DFT results

Cl_O in amorphous In-Ga-Zn-O (In:Ga:Zn = 1:3:2), mean over sites; HISS (remark: a learned potential made the glass; not checked against measurements); Fermi level, counted upwards from the conduction band minimum, at which the ion takes two electrons and parts into a neutral O vacancy and a distant ion (charge +1): -0.28 eV
wurtzite AlN with 16.7% Ca and 16.7% Ti on the cation sublattice, (0001) film at +2% biaxial strain, one quasi-random Al32Ca8Ti8N48 cell, uniform polarization reversal through the layered hexagonal structure; DFT (LDA) (remark: the same calculation in r2SCAN+rVV10 missed its lab check; real films switch at far lower fields); homogeneous-switching coercive field from the path's steepest slope, forward: 18.6 MV/cm; intrinsic coercive field for backward switching, from the steepest slope of the energy path: 17.3 MV/cm
(001)-oriented anatase TiO2 after surface hydroxylation (4.7 × 10¹⁴ terminal OH groups/cm²), C atom (in CH3O; bonded to 3 H and O) of the adsorbed product of the step OH* + MeOH → OMe* + H2O, coverage 0.78 per nm²; HSE06 ΔSCF on r2SCAN+rVV10 geometries (remark: not checked against measurements; the real surface's full reconstruction is left out; the product may have lower forms); C 1s binding energy shift relative to C bonded to 3 H and O in gas-phase methanol: -0.82 eV
the first transition state in the aqueous cleavage of the Si-N bond of Si(NHSiH3)2(NH2)-NHSiH3 (a cluster model of silicon nitride) by HF with H3PO4, 3 further explicit waters, etchant at 1 mol/L, its parts already together, associative path; at this point: Si-F forms and H transfer; B3LYP-D4/C-PCM; silicon–nitrogen separation along the bond to the leaving group: 1.729 Å; imaginary frequency magnitude: 63 1/cm; length of the forming Si–F bond: 2.649 Å; angle between the forming bond and the leaving-group bond: 75 °
initially bare GaAs(110), after adsorbing 11.8 H per nm², reaction 1/2 H2(g) → H(surface), 1.35 nm² cell; rev-vdW-DF2//r2SCAN+rVV10 (remark: r2SCAN+rVV10 missed its lab check on metals; a rebuilt layer, which a real surface needn't reach); mean reaction energy between zero coverage and this coverage: 0.04 eV; mean reaction energy between 8.9 nm⁻² and this coverage: 0.40 eV
HfO4Zr in Pc, La-for-Hf substitution next to an Al-for-Zr substitution, polar orthorhombic phase, Hf and Zr in alternate (001) planes, charge -1, spin 1/2, about C1 symmetry, nucleus: O with 1 O at 2.11 Å, 1 Zr at 2.12 Å and 2 Hf at 2.13 to 2.17 Å, 2.11 Å from the atom with the most spin; PBEsol on HSE06 geometries (remark: this charge is never the stable one); ¹⁷O isotropic hyperfine coupling constant: -47.6 MHz; anisotropic part b of the ¹⁷O hyperfine interaction (A∥ = a_iso + 2b): -66.2 MHz; ¹⁷O quadrupolar coupling constant CQ: -5.48 MHz; N↑ − N↓ in the atom's Voronoi cell: 0.412 electrons
the aqueous cleavage of the Sn-O bond of Sn(OH)3-OGa(OH)2(H2O) (a cluster model of an oxide of In, Ga, Zn or Sn, such as IGZO or ITO) by HF2⁻, 3 further explicit waters, etchant at 1 mol/L, a path on which the metal first binds the new group; ωB97M-V/C-PCM//B3LYP-D4 (remark: this method missed its lab check; the change with temperature is unreliable; the metal has fewer neighbors than in many solids, so may react far more easily than its film; the metal may hold too few waters; ωB97M-V's barriers on metals are below measured ones; forms with a further bridge, which can be much lower, were left out); log10(k_Eyring/s⁻¹) per bond at 80 °C with 1 mol/L etchant: 7.1
the reaction CHC(CH)O* → CHCO* + CH* on Al/Ru-terminated RuAl(110); harmonic transition-state theory on optB88-vdW//rev-vdW-DF2 (remark: the same calculation in rev-vdW-DF2 missed its lab check on barriers); log10 k_fwd (s⁻¹) at 200 °C: 9.3; log10 k_fwd (s⁻¹) at 300 °C: 10.1; log10 k_fwd (s⁻¹) at 400 °C: 10.6; 300 °C reverse rate constant per site at unit coverages, log10(k/s⁻¹): 4.2
gas-phase protolysis Sc(Me-amd)Cp2 + CH3OH → Sc(Me-amd)(CH3O)Cp + CpH, Me-amd: N,N'-dimethylacetamidinate; r2SCAN-D4//ωB97X-D3(BJ) (remark: the same calculation in ωB97M-V missed its lab check on activation energies); ΔH‡(298 K) relative to separated reactants on the singlet surface: 23.8 kJ/mol
cubic CZr in Fm-3m, Pt interstitial; PBEsol on r2SCAN geometries (remark: not checked against measurements; it pushes an atom of C off its site); dissolution energy of Pt, referenced to bulk Pt: 5.83 eV
a-InGaZnO (In:Ga:Zn = 2:1:2), O atom (bonded to 2 In and 1 Ga; 2.56 Å from the defect) at interstitial H (charge +1; as a hydroxyl; nearest metals In at 2.5 Å, In at 2.5 Å, In at 2.7 Å, Zn at 3.0 Å and In at 3.3 Å); DFT-r2SCAN (remark: such values missed their lab check; a learned potential made the glass); C_Q(¹⁷O): 5.29 MHz; quadrupole asymmetry parameter η: 0.23
single silver adatom at the B-type step edge, with its triangular microfacet, on palladium (111); r2SCAN+rVV10 (remark: the slab's magnetism may be an artefact); E_step − E_terrace (adatom at the lower step edge): -0.647 eV
amorphous phase of InGaZnO4 (3 K/ps quench), In atom (neighbours O at 2.17, 2.17, 2.20, 2.23 and 2.34 Å; H at 1.93 Å; nearest metal Ga at 3.05 Å; 1.93 Å from the defect) at an O vacancy holding two H (charge +2; as one H on metal and a hydroxyl; the missing O was bonded to 2 In and 2 Zn; nearest metals In at 2.1 Å, In at 2.1 Å, Zn at 2.2 Å, Zn at 2.5 Å and Ga at 3.4 Å); HSE06 ΔSCF on r2SCAN geometries (remark: not checked against measurements; a learned potential made the glass; without the cell's charged background, about 0.2 eV higher per unit of positive charge); XPS chemical shift ΔEb of the In 3d level relative to its mean in the defect-free film: 0.57 eV
α-cristobalite SiO2(101) with 4.9 single silanols per nm², gain peak (mostly the antisymmetric C-H stretch of CH3 bonded to O) in the infrared difference spectrum (after less before, reacting groups only, field normal to the surface, 20 cm-1 line width) of the step O-HfCl3* + MeOH → O-HfCl2(OMe)* + HCl (earlier: HfCl4 binds at O-H and loses Cl as HCl), 1.6 nm² cell; r2SCAN+rVV10 (remark: such values missed their lab check in r2SCAN+rVV10; the product may have lower forms); harmonic vibrational wavenumber ν̃: 3088 1/cm
4H-CSi, F interstitial next to an Al-for-Si substitution, 4H polytype, charge -1, spin 1/2, on the hexagonal site of Si, about C1 symmetry, nucleus: C with 4 Si at 1.87 to 1.89 Å, 2.81 Å from the atom with the most spin; r2SCAN on HSE06 geometries (remark: this charge is never the stable one); N↑ − N↓ in the atom's Voronoi cell: 0.059 electrons
zinc-blende InP, In-on-P antisite defect, charge -1, spin 1/2, about Cs symmetry, nucleus: In with 3 P at 2.58 Å and 1 In at 2.63 Å, 2.63 Å from the atom with the most spin; DFT-HSE06 (remark: the isotropic part lacks core polarization); Fermi contact hyperfine parameter a of ¹¹⁵In: -123 MHz; axial component of the ¹¹⁵In hyperfine tensor, (A∥ − a_iso)/2: -1.14 MHz